Simulation summary

HSE06@PBE gives CaIn₂P₂ [P6₃/mmc] a calculated band gap Eg of 1.17 eV. GGA-PBE gives WMoSi₄ [Cmme] a ΔHf of -0.41 eV/atom. LAK predicts that Pb₂Sn₄Se₃Te₃ [P2/m] ((001) in-plane biaxial strain of -2.4%) (remark: doubtful: the gap is so narrow that the bands may be crossed or inverted) has a calculated Eg^dir of 0.195 eV. DFT-LDA predicts that ScPS4 [I-4] has a ΔHf of -0.90 eV/atom. vdW-DF-C09 predicts that MoReS2Se2 [P3m1] has a density of states N(E) averaged over approximately EF ± 0.2 eV of 0.492 states/eV per atom. GGA-PBEsol predicts that Ta₂S₅ [Cmmm] (remark: without LO-TO splitting) has a highest phonon wavenumber at q = 0 (without LO–TO splitting) of 418 1/cm. GGA-PBE gives a 2D sheet of SbI₃ a lowest q = 0 optical phonon frequency ν_opt (minus sign if imaginary) of 27.85 1/cm. PET-OMat-S (machine-learned potential) predicts that HfZr₂N₃ [P3̄m1] has a bulk modulus of 234 GPa.